First-principles data

Compound, Symmetry, System, Method, Result
cubic potassium tetrahydroborate, F-43m, "(001) facet, 10.0 Å thin film", DFT-LDA, electron affinity (EA) 1.26 eV
MnP, Pnma, "neutral Mn vacancy, 32-atom cell", DFT (PBEsol), density of states within about 0.4 eV of the Fermi energy 0.728 states/eV per atom; spin polarisation in the vicinity of the Fermi level -12.79 %; net magnetic moment of the simulation cell (spin only) 16.03 μ_B; maximum atom-resolved spin moment 1.364 μ_B